Calculated properties

HSE06@PBE predicts that hexagonal MgY₂Te₄ (space group P6̄m2) has a computed minimum direct band gap of 1.906 eV.

HSE06@PBE predicts that Sr2BN2Br (space group R-3m) has a computed minimum direct band gap of 4.063 eV.